1. cubic Cr3Ir in Pm-3n, tungsten-for-iridium substitution, sublattice concentration 1/8: HSE06 energy of substitution 0.6 eV
2. hexagonal Nb3GaC2 in P63/mmc, hafnium-for-niobium substitution (3-fold site), sublattice concentration 1/24: r2SCAN energy of substitution -0.5 eV
3. orthorhombic LaPd4Ga in Cmmm, indium-for-gallium substitution, sublattice concentration 1/6: r2SCAN energy of substitution 0.5 eV
4. D022 VPt3 in I4/mmm, antimony-for-vanadium substitution, sublattice concentration 1/8: LDA (remark: doubtful: it includes the strain energy of another functional's geometry) energy of substitution 1.7 eV
5. geikielite (magnesium titanate) in R-3, ruthenium-for-titanium substitution, sublattice concentration 1/14: r2SCAN energy of substitution 7.4 eV
6. tetragonal BaAg3In4 in P4/mmm, rubidium-for-barium substitution, sublattice concentration 1/4: MACE-MPA-0 (machine-learned potential) energy of substitution 1.4 eV
7. monoclinic Pt7Ag5 in Cm, zinc-for-platinum substitution (site 5 of 7), sublattice concentration 1/21: PBEsol energy of substitution -0.9 eV
8. YSc2InN4 in Pmmm, Ge substituting for In, 1 in 4: r2SCAN energy of substitution 1.4 eV
9. ZnTe in P6422, W substituting for Zn, 1 in 12: r2SCAN+D3(BJ)-ATM energy of substitution 4.1 eV
10. orthorhombic La2Pt5Zn5 in Pmmm, cobalt-for-platinum substitution (next to 6 Zn), sublattice concentration 1/10: PET-OMat-S (machine-learned potential) energy of substitution 1.7 eV
11. PtTe in R-3m, Ge substituting for Te, 1 in 14: HSE06+D3(BJ) (remark: doubtful: it includes the strain energy of another functional's geometry) energy of substitution 0.7 eV
12. tetragonal YFeIrSi2 in I-4m2, manganese-for-iron substitution, sublattice concentration 1/5: r2SCAN energy of substitution -0.5 eV
13. tetragonal HfTaNbC3 in P4mm, titanium-for-tantalum substitution (site 2 of 2), sublattice concentration 1/8: PBEsol energy of substitution -0.7 eV
14. hexagonal Ta4AuC2As in P-6m2, silicon-for-arsenic substitution, sublattice concentration 1/4: r2SCAN energy of substitution 0.4 eV
15. Ti8C5 in R-3m, Ga substituting for Ti (3-fold site), 1 in 16: HSE06 energy of substitution 1.9 eV
16. rhombohedral CrTi3TaC5 in R3m, niobium-for-titanium substitution (site 3 of 3), sublattice concentration 1/12: PBEsol (remark: doubtful: the cells may differ in a second way, such as a distortion that only some of them made, so their differences needn't come from the stated change) energy of substitution 0.0 eV
17. tetragonal Li2LaAlO4 in I-42m, zinc-for-lithium substitution, sublattice concentration 1/8: r2SCAN+D3(BJ)-ATM energy of substitution 4.3 eV
18. stannite Cu2HgSiTe4, bismuth-for-copper substitution, sublattice concentration 1/8: r2SCAN (remark: doubtful) energy of substitution 2.4 eV
19. FeSi-type ruthenium monosilicide, lithium-for-silicon substitution, sublattice concentration 1/16: LAK (remark: doubtful: it includes the strain energy of another functional's geometry) energy of substitution 1.4 eV
20. chalcopyrite silver aluminum selenide, antimony-for-selenium substitution, sublattice concentration 1/16: PBEsol energy of substitution 2.1 eV
21. monoclinic Sr3Cd2P4 in C2/m, carbon-for-phosphorus substitution (8-fold site), sublattice concentration 1/16: PET-OMat-S (machine-learned potential) energy of substitution 3.6 eV
22. L10 manganese aluminum, scandium-for-aluminum substitution, sublattice concentration 1/16: r2SCAN+rVV10 (remark: doubtful: it includes the strain energy of another functional's geometry) energy of substitution 1.0 eV
23. orthorhombic Y3C in Immm, zirconium-for-yttrium substitution (site 1 of 2), sublattice concentration 1/27: PBEsol energy of substitution -0.1 eV
24. rhombohedral Hg2Zn5S6Te in R3m, fluorine-for-sulfur substitution (site 2 of 6), sublattice concentration 1/18: PBEsol energy of substitution -0.8 eV
25. orthorhombic La2ScIr4Ga3 in C222, yttrium-for-lanthanum substitution, sublattice concentration 1/6: r2SCAN energy of substitution 0.0 eV
26. tetragonal Al2CS in P-4m2, indium-for-aluminum substitution, sublattice concentration 1/16: LDA (remark: doubtful: it includes the strain energy of another functional's geometry) energy of substitution 1.7 eV
27. tetragonal In5GaP4As2 in P-4m2, magnesium-for-indium substitution (next to 2 As and 2 P), sublattice concentration 1/10: HSE06 (remark: doubtful: it includes the strain energy of another functional's geometry) energy of substitution 0.4 eV
28. orthorhombic indium monosulfide in Pnnm, palladium-for-sulfur substitution, sublattice concentration 1/16: PBEsol energy of substitution 1.4 eV
29. tetragonal FrLiZnPo2 in I-4m2, bismuth-for-polonium substitution, sublattice concentration 1/10: r2SCAN energy of substitution 1.6 eV
30. tetragonal NbNi2Si2 in I4/mmm, copper-for-nickel substitution, sublattice concentration 1/10: r2SCAN energy of substitution 0.8 eV
31. orthorhombic Ca2Rh4InSb3 in C222, lead-for-antimony substitution (4-fold site), sublattice concentration 1/9: r2SCAN+SOC (remark: doubtful: it includes the strain energy of another functional's geometry) energy of substitution 0.9 eV
32. tetragonal Mg4La5Ag in P4/mmm, indium-for-silver substitution, sublattice concentration 1/4: r2SCAN+D3(BJ)-ATM (remark: doubtful: it includes the strain energy of another functional's geometry) energy of substitution -0.7 eV